Simulation summary

* Ni3Co2Cu [P-3m1, trigonal]: r2SCAN meta-GGA (remark: without LO-TO splitting) highest optical phonon frequency at Γ 276 cm-1